Crystal & Symmetry & Functional & Result \\
\hline
Cd4BeS5 & I-4, no. 82 & MACE-MPA-0 (machine-learned potential) & elastic stiffness constant C44 29.27 GPa; Poisson's ratio (Voigt–Reuss–Hill average) 0.330; longitudinal wave speed c_L in a polycrystal 4.322 km/s; transverse elastic wave velocity in the polycrystal 2.175 km/s; Debye temperature Θ_D from the average sound velocity 254.7 K \\
TiZrNb2Si2 & I4mm & MACE-MPA-0 (machine-learned potential) & elastic stiffness constant C44 79.39 GPa; Poisson's ratio (Voigt–Reuss–Hill average) 0.307 \\